{"formula": "Hf3NbAl2C2(11-20) surface", "sg": "P3m1", "case": "film 8.0 angstroms in thickness", "xc": "PBEsol", "work function [eV]": 3.30}
{"formula": "Zr3CAs", "sg": "Cmcm", "case": "(110) surface, 13.3 Å film", "xc": "HISS", "remark": "doubtful: it includes the strain energy of another functional's geometry", "specific surface energy [J/m2]": 2.41}
{"formula": "Ti4PdS8", "sg": "C2/m", "case": "neutral Pd_i, 26-atom host supercell", "xc": "HISS", "D(E) averaged from about 0.4 eV below to about 0.4 eV above EF [states/eV per atom]": 0.176}
{"formula": "MgY2Cu2", "sg": "P4/mbm", "case": "neutral V_Mg, 30-atom host supercell", "xc": "r2SCAN", "average displacement of first-nearest-neighbor atoms away from the defect site [Å]": 0.029, "maximum change in position of a host atom [Å]": 0.158}
{"formula": "sodium trifluorocuprate (NaCuF3)", "sg": "Pnma", "case": "(1 0 0) surface, film 11.1 angstroms in thickness", "xc": "HSE06", "⟨dNN⟩ [Å]": 1.966, "film thickness measured between the outermost atomic centers [Å]": 10.58, "closest atom–atom distance [Å]": 1.839}
{"formula": "CuInSn(1 1 0) surface", "sg": "F-43m", "case": "film 4.5 angstroms in thickness", "xc": "HSE06", "remark": "doubtful", "work function [eV]": 4.25}
{"formula": "IrGeP", "sg": "Pmn21", "case": "(010) surface, 10.8 Å film", "xc": "PBEsol", "remark": "doubtful", "work function [eV]": 4.54}
{"formula": "BiSF", "sg": "P3m1", "xc": "mBEEF", "theoretical VBM–CBM gap [eV]": 1.81}